With WC, we obtain for a neutral Li interstitial in Cs3MnH5 in I4/mcm (36-atom cell) a total spin magnetic moment of the cell of 19 Bohr magnetons and a highest spin moment of any atom of 3.963 Bohr magnetons.

With DFT-PBEsol, we obtain for a substitutional iridium impurity at the silicon site (site 2 of 2) in kyanite (Al2SiO5) (1 of 4 replaced) a total spin magnetic moment of the cell of 1 Bohr magnetons and a highest spin moment of any atom of 0.439 Bohr magnetons.

Calculations on a substitutional gallium impurity at the lead site in hexagonal PbZnSe2 in P63mc (1 of 8 replaced) with r2SCAN+rVV10 yield a total spin magnetic moment of the cell of 0.999 Bohr magnetons and a highest spin moment of any atom of 0.281 Bohr magnetons.

Calculations on a substitutional sodium impurity at the strontium site (site 1 of 2) in orthorhombic RaSr3S4 in Cmmm (1 of 12 replaced) with DFT-r2SCAN yield a total spin magnetic moment of the cell of 0.914 Bohr magnetons and a highest spin moment of any atom of 0.140 Bohr magnetons.

Calculations on a neutral Zr vacancy in CuZrI6 in C2 (32-atom cell) with r2SCAN+rVV10 yield a total spin magnetic moment of the cell of 2 Bohr magnetons and a highest spin moment of any atom of 0.309 Bohr magnetons.

With DFT-r2SCAN, we obtain for a substitutional phosphorus impurity at the oxygen site (site 4 of 4) in monoclinic YScTa2O8 in C2 (1 of 16 replaced) a total spin magnetic moment of the cell of 0.999 Bohr magnetons and a highest spin moment of any atom of 0.340 Bohr magnetons.

Calculations on neutral sodium on the ruthenium site in monoclinic NaSr2RuO6 in P21/c (supercell of 40 atoms) with DFT-r2SCAN yield a total spin magnetic moment of the cell of 3 Bohr magnetons.

With DFT-r2SCAN, we obtain for a substitutional titanium impurity at the lithium site (site 2 of 2) in Föppl-structure lithium peroxide (1 of 16 replaced) a total spin magnetic moment of the cell of 3 Bohr magnetons and a highest spin moment of any atom of 0.427 Bohr magnetons.